## Ru3NiAl4 (I4/mmm), manganese replacing nickel (MnNi), substituted fraction x = 1/4
PBEsol results
average DOS within approximately ±0.4 eV of the Fermi level: 0.486 states/eV per atom
DOS spin polarization near EF: -8.27 %
total spin moment ms of the cell: 3.151 Bohr magnetons
largest local magnetic moment (spin contribution): 2.699 Bohr magnetons

## Hf2TiS2Se4 (P-3m1), neutral sulfur monovacancy (VS), 36 atoms per supercell, pure elements as reference
PET-OMat-S (machine-learned potential) results
remark: doubtful: it includes the strain energy of another functional's geometry
formation enthalpy: 1.70 eV

## (11-20)-oriented K3LaBr6 surface (R-3), d_slab = 4.1 Å
HSE06 results
calculated Eg: 3.62 eV

## Na2CdSnCl6 (R3)
HSE06 results
calculated maximum gap around the Fermi energy: 3.734 eV
calculated electronic gap between occupied and empty levels: 3.734 eV